ordered Ga0.8Al0.2P0.2As0.8 (Imm2, orthorhombic), (100) face, film thickness 8.0 Å / DFT-r2SCAN / theoretical direct band gap: 1.385 eV
MgZnO2 (R-3m), neutral O vacancy, 28-atom cell, from the pure elements / r²SCAN+D4 (remark: doubtful: it includes the strain energy of another functional's geometry) / formation enthalpy: 5.83 eV
NbBi (I4_1md, tetragonal), (110) face, film thickness 6.8 Å / AM05 (remark: doubtful: it includes the strain energy of another functional's geometry) / E_surf: 0.65 J/m^2
ordered RuP0.5As0.5 (Pmn2_1, orthorhombic) / SevenNet-0 (machine-learned potential) / average volume per atom: 14.6 Å³ per atom
ordered Cd0.4Hg0.2Zn0.4S (R3m, rhombohedral), substitutional Bi impurity at the S site (next to 4 Zn), 20% Bi doping / DFT-PBE / theoretical E_gap (HOMO-LUMO): 0.000 eV
WMoS2Se2 (P-6m2), neutral Se-on-S antisite, 24-atom cell / PBE+D3(BJ) / mean outward NN displacement Δr around the defect: 0.026 angstrom / maximum host-atom displacement: 0.027 angstrom
Ti2CN (P4/mmm), B substituting for C, 1 in 8 / MACE-MPA-0 (machine-learned potential) / ΔE_sub: 1.21 eV
In3AlGa2S3Se3 (Cm, monoclinic) / PBE+D3(BJ) / Ga–neighbour distance averaged over the 4 closest atoms: 2.504 angstrom / Al–neighbour distance averaged over the 4 closest atoms: 2.462 angstrom
PtNiSi2 (Pmc2_1, orthorhombic), (010) face, film thickness 11.6 Å / DFT-PBE (remark: doubtful: it includes the strain energy of another functional's geometry) / E_surf: 2.07 J/m^2
Ge2SbAuTe5 (P3m1, trigonal), substitutional Br impurity at the Te site (next to 6 Ge), 1/20 substitution / DFT-PBE / ΔE_sub: -0.67 eV
ZrTi5N6 (C2/m, monoclinic), (100) face, film thickness 13.0 Å / DFT-PBE / E_surf: 1.49 J/m^2
Sb2Te3 (Immm, orthorhombic), (100) face, film thickness 4.3 Å / DFT (LDA) (remark: doubtful: it includes the strain energy of another functional's geometry) / E_surf: 0.38 J/m^2
ordered Hf0.5Ti0.5O2 (P2/c, monoclinic), (001) face, film thickness 7.6 Å / WC / theoretical VBM–CBM gap: 2.34 eV; vs measured: Hf0.5Ti0.5O2 (orthorhombic, Pbcn): optical gap = 3.42 eV (nanostructure, nanocrystalline sputtered film, allowed indirect transition, optical transmission)
InGa2P3 (Cmc21), (110) surface, 11.7 Å film / PET-OMAD-S (machine-learned potential) / E_surf: 0.70 J/m^2
ordered Hf0.75Ti0.25O2 (C222, orthorhombic) / DFT-PBEsol / Hf–neighbour distance averaged over the 6 closest atoms: 2.064 angstrom
Co2NiSi6 (P-3m1, trigonal), neutral Co-on-Ni antisite defect, 36 atoms/cell / DFT (LDA) (remark: doubtful) / DOS near E_F (about ±0.4 eV): 0.253 states/eV per atom
Si2GeO6 (C222, orthorhombic) / DFT (LDA) / average volume per atom: 14.4 Å³ per atom
Ba4F4ICl3 (I4mm, tetragonal) / r²SCAN+D4 (remark: doubtful: it includes the strain energy of another functional's geometry) / alloy formation enthalpy from the P4/nmm parent compounds BaFI and BaFCl: 29.35 meV per atom
Sb2SeTe2 (R-3m, rhombohedral), freestanding sheet, 2L / PBE+D3(BJ) / IP: 5.10 eV
GaB5Sb3As3 (Cm, monoclinic) / DFT-PBE / formation energy from the elements: 0.28 eV/atom
Mg2Cu (Fddd, orthorhombic), (010) face, film thickness 8.9 Å / DFT-PBEsol / E_surf: 1.09 J/m^2
LaVN2F2 (Imma), (110) surface, 10.7 Å film / DFT-PBE / IP: 5.44 eV
NaCl-type InSe, (110) face, film thickness 8.4 Å / DFT-PBE / mean nearest-neighbour distance: 2.835 angstrom / vertical distance between the film's topmost and bottommost nuclei: 6.665 angstrom / separation of the closest pair of atoms: 2.712 angstrom
CuInTe2 (C2/m, monoclinic), (010) face, film thickness 6.2 Å / PET-OMAD-S (machine-learned potential) / E_surf: 0.45 J/m^2
GeS2 (I-42d, tetragonal) / DFT-r2SCAN / theoretical widest DOS gap near the Fermi level E_F: 2.890 eV / theoretical E_gap (HOMO-LUMO): 2.890 eV; vs measured: GeS2 (phase not stated): band gap = 3.4 eV
Heusler MnNi2Ge (Fm-3m, cubic), (110) face, film thickness 6.1 Å / DFT-PBEsol / theoretical VBM–CBM gap: 0.00 eV
Ga2NP (P3m1) / DFT-PBE / unit-cell edge length a: 3.553 angstrom / c-axis length: 5.902 angstrom / density ρ: 4.745 g/cc / mean nearest-neighbour distance: 2.090 angstrom / separation of the closest pair of atoms: 1.979 angstrom
LiCu2P2 (I4/mmm, tetragonal), substitutional S impurity at the P site, 10% S doping / DFT-PBE / unit-cell edge length a: 3.933 angstrom / c-axis length: 9.567 angstrom / average distance from the dopant site to its 5 nearest neighbors: 2.418 angstrom / relative change in mean atomic volume: 1.245 %
PdAuSn2 (P-3m1, trigonal), (10-10) face, film thickness 3.7 Å / DFT-r2SCAN (remark: doubtful: it includes the strain energy of another functional's geometry) / E_surf: 0.73 J/m^2
SnSi4Ge5 (I-4m2), neutral Sn-on-Si antisite (site 1 of 2), 30-atom cell / GFN1-xTB (tight binding) / theoretical widest DOS gap near the Fermi level E_F: 0.233 eV / theoretical E_gap (HOMO-LUMO): 0.233 eV
MgO (Fm-3m), P substituting for O, 1 in 16 / PBEsol+D3(BJ) / net magnetic moment of the simulation cell (spin only): 1 Bohr magnetons / largest on-site spin moment: 0.474 Bohr magnetons
α-Mn3O4, substitutional S impurity at the O site, 1/16 substitution / DFT-PBE (remark: not the ground state) / ΔE_sub: 2.56 eV